{"formula": "FeV2N3", "sg": "#187", "xc": "DFT (PBEsol)", "largest atom-resolved magnetic moment [μB]": 2.20, "magnetization [T]": 0.00, "abs((N_↑ − N_↓)/(N_↑ + N_↓)) at E_F [%]": 0.00, "E(lowest non-FM order) − E(FM) [meV per magnetic atom]": -17}